Calculations on the (11-20) surface of Ta4AuSiC2 (P-6m2) (6.3 Å film) with r2SCAN+D3(BJ) yield a work function Φ of 3.93 eV.
Calculations on a (110) film of TiMo2 (about 11 Å thick, with Nb for the outermost Ti) with SOGGA yield a work function Φ of 4.57 eV.
With DFT (PBEsol), we obtain for the (010) surface of Ba3Ag2Sn2 (C2/m) (4.9 Å film) a work function Φ of 1.88 eV.
Calculations on the (001) In$_{3}$Ga$_{2}$Te$_{5}$ surface (I4/mmm, No. 139) (15.0 Å film) with DFT (PBEsol) yield a work function Φ of 4.51 eV.
With DFT (PBEsol), we obtain for the (110) MnFe$_{2}$Co$_{3}$ surface (P4/mmm, No. 123) (8.0 Å film) a work function Φ of 4.94 eV.
Calculations on the (0001) surface of Pd3Ag (P63/mmc) (9.1 Å film) with r2SCAN+rVV10 yield a work function Φ of 5.10 eV.
Calculations on a (001) film of Ta3Mo (about 11 Å thick ({332} on the underlying cubic axes)) with rMS-RPBEl yield a work function Φ of 3.80 eV.
With r2SCAN-L, we obtain for a sheet of Nb$_{2}$AgF$_{12}$ (P$\bar{1}$, No. 2) (2 layers) a work function Φ of 8.41 eV.